First-principles data

Ag$_2$SiTeSe$_2$ [Imm2, orthorhombic] was studied in r2SCAN+D3(BJ), where its energy of mixing from Ag2SiTe3 and Ag2SiSe3 in the Imm2 structure equals -20.16 meV/atom.